First-principles data

[RPBE//r²SCAN+rVV10] amorphous SiO2 surface with 4.1 OH nm⁻², etch step (*O)3Si(OH) + HF(g) + H2O(g) → (*O)3SiF + H2O(g) + H2O(g) (HF replacing OH, with H2O as the proton's relay), four-coordinate silicon site, initial bond distances to oxygen 1.59, 1.61, 1.64 and 1.65 Å, 1.45 nm² cell (remark: r2SCAN+rVV10 missed its lab check on barriers; one patch of a glass that a learned potential made; one site of one small amorphous model; the surface is metastable, as it has a lower form): activation barrier (from the adsorbed state) = 1.38 eV, transition-state energy (relative to the separated reactants) = 0.62 eV, reverse barrier (from an intermediate) = 0.83 eV
[HSE06-D3(BJ)//r²SCAN+rVV10 with a CCSD(T) cluster correction] H-Si(111) surface with each top Si atom singly terminated, etch step (*Si)SiHF2 + HCl(g) → *SiH + SiHClF2(g) (HCl breaking the last Si-Si back bond), 1.15 nm² slab model (remark: r2SCAN+rVV10 missed its lab check on barriers): activation barrier (from the adsorbed state) = 1.74 eV, transition-state energy (relative to the separated reactants) = 1.54 eV, reverse barrier (from the adsorbed products) = 2.57 eV